Simulation summary

[ωB97M-V/SMD//B3LYP-D4] the third transition state in the aqueous cleavage of the Ge-O bond of Ge(GeH3)(OH)2-OGeH3 (a cluster model of germanium's native oxide) by HF, 3 further explicit waters, etchant at 1 mol/L, associative path; at this point: H transfer: Ge–O(leaving group) Wiberg bond index = 0.60, intrinsic atomic orbital (IAO) charge on the Ge center = 1.36 e, IAO atomic charge on the departing O atom = -0.81 e
[DD-r²SCAN] wurtzite aluminum nitride in P63mc, substitutional Hf impurity at the Al site (Hf_{Al}), net magnetization 1 μB (q = 0), 2 μB (q = -1) (remark: the spin is unsure): generalised configuration coordinate offset ΔQ between the 0 and -1 charge states = 2.44 amu^½ Å, largest single-atom relaxation between charge states 0 and -1 = 0.15 Å
[optB86b-vdW on r²SCAN geometries] titanium trialuminide in I4/mmm, substitutional K impurity at the Al site (K_{Al}), lowest-energy inequivalent site (remark: not checked against measurements): solution energy of K relative to bulk K and bulk Al = 4.49 eV
[r²SCAN on r²SCAN+rVV10 geometries] fluorinated monoclinic HfO2(-111), with 18.3 F per nm², C atom (in CH4, which has no bond to the surface; bonded to 4 H) of reacted AlHMe2 (split into CH3Al (on F) and CH4 (with no bond to the surface)), coverage 0.76 per nm² (remark: the surface is metastable, as it has a lower form; other products may be lower): Bader charge on C in the ground state = 0.02 e, Bader charge of C with the core hole (hole charge included) = -1.15 e, adsorbate Bader electron gain in the core-hole state (overstates charge transfer) = 0.04
[optB86b-vdW on r²SCAN geometries] hafnium nitride in Fm-3m, substitutional Bi impurity at the N site (Bi_{N}), chemical potentials bounded by the elemental phases or spontaneous vacancy formation, competing compounds not considered (remark: not checked against measurements): Bi impurity formation energy in the Hf-rich limit, referenced to bulk Bi = 8.75 eV, Bi impurity formation energy in the N-rich limit, referenced to bulk Bi = 10.41 eV
[GGA-PBEsol] diffusion of the pair of substitutional P and a vacancy on Al sites along the Σ5 (310)[001] symmetric tilt grain boundary in CsCl-type RhAl (remark: not checked against measurements): migration barrier Em, [001] direction = 1.57 eV
[GGA-PBEsol] uncovered GaN(10-10), band of the Ga-N stretch of N bonded to three Ga and Hf (mixed with the antisymmetric Hf-N stretch of N bonded to three Ga and Hf; symmetric Ga-N stretch of N bonded to three Ga and Hf; the lower in wavenumber of 2 such; one mode per cell) at the reacting site after the step HfCl4 → HfCl3* + Cl*, 1.0 nm² surface cell (remark: not checked against measurements; the product may have lower forms): integrated IR absorption intensity per cell, polarised along the surface normal = 1.2 km/mol
[GGA-PBEsol] As diffusion along the Σ5(210)[001] STGB in fcc Rh (remark: the same calculation in r2SCAN missed its lab check): diffusion activation energy along [001], including any defect formation = 1.69 eV, diffusion activation energy along [1-20], including any defect formation = 2.38 eV, activation energy difference relative to bulk diffusion, along the easiest direction = -1.43 eV, Ea,gb(min) − Ea,bulk + ΔE_seg = -2.72 eV
[RPBE on r²SCAN geometries] NbAl3 in I4/mmm, Sb migration by the vacancy mechanism, on Al's site, paired with a vacancy of Al (remark: the same calculation in r2SCAN missed its lab check): diffusion activation energy at constant vacancy concentration = 0.32 eV
[GGA-PBEsol] theta-alumina, N in an interstitial position (N_{i}), in the lowest-energy configuration along its migration path (remark: not checked against measurements): relaxation volume (charge state -1, electron reservoir at the VBM) = 8.8 Å³, V_rel (q = -1, EF = CBM) = 1.6 Å³
[r²SCAN] cubic indium oxide, substitutional Li impurity at the In site (Li_{In}), charge 0, C2 symmetry, atom: the defect's O, with 1 O, 1 Li and 2 In as neighbours: on-site force constant along the stiffest axis (all other atoms fixed) = 20.5 eV/Å², on-site force constant along the intermediate principal axis (all other atoms fixed) = 6.21 eV/Å², on-site force constant along the softest direction (all other atoms fixed) = 5.37 eV/Å²
[r²SCAN with half a core hole] amorphous InGaZnO4 (cooled at 270 K/ps), mean spectrum of 8 random O atoms, defect-free, quenched sample 7, 1 eV broadening, energy scale calibrated to ZnO's measured peak (remark: not checked against measurements; a learned potential made the glass): O K-edge XAS peak cross-section (1st of 2 peaks) = 0.96 Mb, O K-edge XAS peak cross-section (peak 2 of 2) = 0.93 Mb
[r²SCAN] amorphous In-Ga-Zn oxide (In:Ga:Zn = 10:1:1), O atom (bonded to 3 In and 1 Zn; 2.83 Å from the defect) at an O vacancy holding one H (charge +1; as H on metal; the missing O was bonded to 3 In and 1 Ga; nearest metals Ga at 1.8 Å, In at 2.2 Å, In at 2.5 Å, In at 2.8 Å and In at 3.6 Å) (remark: such values missed their lab check; a learned potential made the glass; the structure isn't a minimum in HSE06): nuclear quadrupole coupling constant C_Q of ¹⁷O = 3.56 MHz, electric field gradient asymmetry parameter = 0.65
[RPBE on r²SCAN geometries] zirconium diboride in P6/mmm, Ag diffusion by exchange with a vacancy, occupying the Zr lattice site, associated with a missing Zr atom (remark: not checked against measurements; activation energies built on it missed their lab check): activation energy for migration within the (001) plane = 4.57 eV, upper bound on the migration barrier for three-dimensional diffusion = 7.95 eV, energy of the highest solute–vacancy exchange transition state above the lowest-energy solute–vacancy pair = 0.68 eV
[r²SCAN] molybdenum monocarbide in P-6m2, substitutional Li impurity at the Mo site (Li_{Mo}) (remark: not checked against measurements): solution energy of Li relative to bulk Li and bulk Mo = 3.76 eV
[r²SCAN + T-matrix and Boltzmann transport] monoclinic gallium oxide, C in an interstitial position (C_{i}), charge state +4, free-carrier scattering neglected, defect concentration 1 × 10²⁰ cm⁻³ (remark: this method missed its lab check on dopants that give free carriers; the defect's scattering is probably a little low; the longest shear waves are probably too slow): average phonon-defect scattering rate at 1 THz due to force-constant changes only = 560 ns⁻¹
[r²SCAN] amorphous InGaO_x (In/Ga = 1/1), Ga atom (bonded to 4 O; 3.38 Å from the defect) at an O vacancy holding two H (charge 0; as two H on metals; the missing O was bonded to 3 Ga; nearest metals Ga at 1.6 Å, Ga at 2.1 Å, Ga at 2.4 Å, In at 3.3 Å and Ga at 3.4 Å) (remark: such values missed their lab check; a learned potential made the glass; includes a lasting rearrangement of the glass): quadrupole interaction constant C_Q of the ⁷¹Ga nucleus = 13.1 MHz, electric field gradient asymmetry parameter = 0.86
[r²SCAN] indium phosphide in F-43m, Cu_In substitutional defect in the In core of a 60° full dislocation, Burgers vector 1/2⟨110⟩, line along ⟨110⟩, glide plane (111), core structure: glide set, with a 5/7 ring and a single period, one defect per 16.7 Å of line: distance between copper and its closest atom in the bulk, charge -2 = 2.31 Å, Lowdin charge of Cu, bulk defect in charge state -2 = 0.76 e
[PBE0-D3(BJ)//ωB97X-D3(BJ)] gas-phase dissociative ionization e⁻ + Y(SMe)3 → Y(SMe)2 + SMe⁺ (rearranged) + 2 e⁻ (remark: not checked against measurements): thermodynamic energy threshold E_thr at 0 K = 11.81 eV
[binary-encounter-Bethe (BEB) theory on G0W0 levels//ωB97X-D3(BJ)] gaseous BMe2Br, name: bromodimethylborane (remark: not checked against measurements): 12 eV total electron ionisation (EI) cross-section = 0.396 Å², 15 eV total electron ionisation (EI) cross-section = 1.82 Å², 20 eV total electron ionisation (EI) cross-section = 4.95 Å², 30 eV total electron ionisation (EI) cross-section = 9.10 Å², 50 eV total electron ionisation (EI) cross-section = 12.2 Å², 70 eV total electron ionisation (EI) cross-section = 12.6 Å²
[r²SCAN] tetragonal SrTiO3 in I4/mcm, Na on Sr's site next to interstitial H, charge 0: O Bader charge (one atom, 1.9 Å from the defect center) = -1.33 e, avg. Bader charge (3 O sites, 2.6 Å from defect center) = -1.29 e, O Bader charge (one atom, 2.7 Å from the defect center) = -1.29 e, avg. Bader charge (2 O sites, 3.0 Å from defect center) = -1.29 e, avg. Bader charge (2 Ti sites, 3.0 Å from defect center) = 2.29 e, O Bader charge (one atom, 3.1 Å from the defect center) = -1.29 e
[HISS] hydrogen interstitial defect in amorphous In-Sn-Zn oxide of metal composition In:Sn:Zn = 4:1:1, Fermi level at the conduction band edge, relative to ½H2 (remark: a learned potential made the glass; not checked against measurements; some of its traps are shallow in r2SCAN, and may ionise in a larger cell): formation energy standard deviation among defect sites, charge -1 = 0.55 eV
[r²SCAN+rVV10] substrate-free ZrO2 film with a thickness of 6 cation layers, cut parallel to the (001) plane of the polar Pca21 crystal, polar axis [001], (1×2) slab, 2 OH⁻/H⁺ adsorbed on the positive/negative faces and 1 Zr-site Ce per 53 Å² cell, dopants in the first cation layer of the positively polarized face (remark: not checked against measurements; sensitive to the arrangement of H; the k-mesh can miss a band edge): ionization potential of the positively poled surface = 6.77 eV, ionisation energy I of the surface with negative bound charge = 5.85 eV, electron affinity χ of the positively poled surface = 4.83 eV, EA of the negatively polarized surface = 3.91 eV, calculated energy gap (counting any surface states) = 1.9 eV
[RPBE on rescaled r²SCAN geometries] tantalum arsenide in I41md, unsupported (001) film with a thickness of 4.1 nm, made, thickness: 28 atomic layers, termination: asymmetric (Ta on top), temperature: 300 K, transport axis: in-plane <100> with the higher conductance (remark: not checked against measurements; the relaxation wasn't fully converged): width-normalized ballistic conductance = 8.96 G₀/nm, conductance per unit cross-section in the ballistic limit = 0.168 ×10¹⁵ S/m², bulk-normalized ballistic conductance per area = 4.14, relative conductivity σ/σ_bulk (constant-τ approximation, same τ for both) = 3.12, majority-spin fraction of the ballistic conductance = 48 %